Q: What does r2SCAN give for Bi2GaAu3 in Imm2 (remark: metallic, and in good metals electrons carry most of the heat)?
A: The K/G is 5.43, the longitudinal sound velocity is 2.76 km/s, the transverse wave speed cT is 1.06 km/s, the mean sound speed is 1.21 km/s, the θD is 127 K and the minimum lattice thermal conductivity κ_min is 0.34 W m⁻¹ K⁻¹.

Task: estimate the r2SCAN result for RhYSi3 in I4mm.
Answer: width of the hyperbolic frequency range 0.00 eV and average interband ε₂ between 800 and 2500 nm 32